DFT results

r2SCAN meta-GGA run on Dy3YN4 [P6_3/mmc, no. 194], (0001)-oriented surface finished: surface energy σ = 1.0 J m-2
r2SCAN+rVV10 run on BiRu3O9 [R-3, no. 148] finished: largest atom-resolved magnetic moment = 1.33 μB, μ0M = 0.00 T
r2SCAN+rVV10 run on Sb(SO4)F3 [P2_13, no. 198] finished: G = 13 GPa, Young's modulus E = 24 GPa
r2SCAN meta-GGA run on Ca2Al2O5 [Ima2, no. 46], (010)-oriented surface finished: surface energy σ = 1.6 J m-2
r2SCAN+rVV10 run on NH4Mo3S6·NH3 [P1, no. 1] finished: largest atom-resolved magnetic moment = 0.45 μB, μ0M = 0.00 T, lowest energy among non-FM spin configurations, referenced to FM = -10 meV per magnetic atom
HSE06 hybrid DFT run on ZnThN2 [P3m1, no. 156] finished: volume per atom = 16 Å³/atom
HSE06 hybrid DFT run on antifluorite Mg2C finished: Nv*K* for holes (HSE06) = 17.8, smallest eigenvalue of the HSE06 hole effective mass tensor = 0.83 mₑ, mh* in the heaviest direction (HSE06) = 0.83 mₑ, minimum vertical separation between the two highest valence bands near the VBM (HSE06) = 0.00 eV, assured p-type complexity factor at the HSE06 level = 17.8, assured m*_DOS,h (HSE06) = 5.66 mₑ
r2SCAN meta-GGA run on TlBa4InTa2O12 [R-3, no. 148], (10-17)-oriented surface finished: ionization potential = 4.9 eV